Calculated properties

Task: estimate the r2SCAN meta-GGA result for AlP(001) with an ErAs overlayer.
Answer: interface energy 1.12 J/m²

Q: What does r2SCAN meta-GGA give for Si(001) with a HfSi2 overlayer, with interfacial Sb?
A: The interface energy is 1.13 J/m².

Q: What does r2SCAN meta-GGA give for 4H-SiC(0001) with a NiAs overlayer?
A: The interface energy is 1.31 J/m².

Q: What does r2SCAN meta-GGA give for Ge(111) with a LaGa2 overlayer?
A: The interface energy is 0.05 J/m².